Simulation summary

formula; symmetry; theory; heat of formation [eV atom⁻¹]
monoclinic NaBiP2S6; P21; r²SCAN; -0.57
monoclinic ZrTe3 (zirconium tritelluride); P21/m; LDA; -0.73
KNa2Zn2Sb4; P4/nmm; r²SCAN; -0.37
tetragonal SrNi4Sn2; I4/mcm; r²SCAN; -0.29
orthorhombic Cs3CuPdS4; Cmc21; r2SCANh; -0.94
tetragonal CaCuIn2; I4/mcm; r2SCAN+rVV10; -0.21
tetragonal Ca2Mg2Zn; I4/mmm; GGA-PBEsol; -0.13
HoIrGe2; Immm; r²SCAN; -0.87
trigonal Th2(CN2)N2; P-3m1; r²SCAN; -1.47
monoclinic Cu3Zr5Te12; P2/m; r²SCAN; -0.82
NiIrBeB; P3m1; r²SCAN; -0.26
orthorhombic TaSF3; Immm; r2SCAN+rVV10; -2.60